compound & system & method & remark & result \\
\hline
p(2×1)-O/Mo(110) (0.5 ML, threefold hollow) & Hf atom (bonded to 3 N and 5 C, and to 2 O of the surface) of intact adsorbed HfCp(NMe2)3, coverage 0.89 per nm² & r2SCAN+rVV10 & at best metastable, as a reacted form is lower & smallest bonded Hf–N distance 2.09 angstrom; longest Hf–N bond length 2.33 angstrom; smallest bonded Hf–C distance 2.55 angstrom; longest Hf–C bond length 2.60 angstrom; shortest Hf–O_surf bond distance 2.23 angstrom; longest Hf–O bond length to the surface 2.43 angstrom \\
low-cristobalite SiO₂ (101) facet terminated by single silanols at 4.9/nm² & Hf atom (in C6H20GeHfN3O3; bonded to 3 N and O, and to O of the surface) of the adsorbed product of the step Ge-O-H* + Hf(NMe2)4 → Ge-O-Hf(NMe2)3* + HNMe2 (earlier: GeCl4 binds at O-H and loses Cl as HCl, then H2O replaces the grafted group's Cl with OH, releasing HCl (three times)), coverage 0.61 per nm² & r2SCAN+rVV10 & the product may have lower forms & smallest bonded Hf–N distance 2.03 angstrom; longest Hf–N bond length 2.09 angstrom; d(Hf–O) 2.03 angstrom; Hf–O bond length to the surface 2.38 angstrom; Δz above the uppermost heavy atom of the adsorbate-free surface 2.1 angstrom \\
clean monoclinic HfO₂(1̄11) surface & Hf atom (in C9H17HfN2; bonded to 2 N and 5 C, and to 3 O of the surface) of the adsorbed product of the step HfCp(NMe2)3 → Hf(C5H5)(NMe2)2* + NMe2*, coverage 0.76 per nm² & r2SCAN+rVV10 & the product may have lower forms & smallest bonded Hf–N distance 2.24 angstrom; longest Hf–N bond length 2.25 angstrom; smallest bonded Hf–C distance 2.53 angstrom; longest Hf–C bond length 2.55 angstrom; shortest Hf–O_surf bond distance 2.00 angstrom; longest Hf–O bond length to the surface 2.49 angstrom \\
Si₃N₄(0001) (β phase, NH₂: 6.0 nm⁻², NH: 6.0 nm⁻²) & Hf atom (in H6HfN3; bonded to 3 N, and to 3 N of the surface) of the adsorbed product of the step N-HfCl(NH2)2* + NH3 → N-Hf(NH2)3* + HCl (earlier: HfCl4 binds at N-H and loses Cl as HCl, then NH3 replaces the grafted group's Cl with NH2, releasing HCl (twice)), coverage 0.67 per nm² & r2SCAN+rVV10 & the product may have lower forms & smallest bonded Hf–N distance 2.09 angstrom; longest Hf–N bond length 2.11 angstrom; shortest Hf–N_surf bond distance 2.19 angstrom; longest Hf–N bond length to the surface 2.41 angstrom; Δz above the uppermost heavy atom of the adsorbate-free surface 0.8 angstrom \\